crystal & space group & system & method & remark & substitution energy E$_{sub}$ [eV] \\
\hline
tetragonal BaWO$_{4}$ & - & titanium substituting for tungsten, 1 out of 8 & HSE06 & - & 3.62 \\
Sc$_{2}$Ir$_{3}$Rh$_{3}$B$_{4}$ & P2/m & ruthenium substituting for iridium (site 1 of 2), 1 out of 6 & PET-OMat-S (machine-learned potential) & - & 0.09 \\
ordered Si$_{0.5}$Ge$_{0.5}$ & Cmc2$_{1}$ & arsenic substituting for germanium (next to 3 Ge and 1 Si), 1 out of 18 & OFR2 & doubtful: it includes the strain energy of another functional's geometry & 0.42 \\
Ra$_{2}$VNbO$_{6}$ & I4/mmm & lanthanum substituting for radium, 1 out of 6 & SOGGA & not the ground state; doubtful: it includes the strain energy of another functional's geometry & -0.98 \\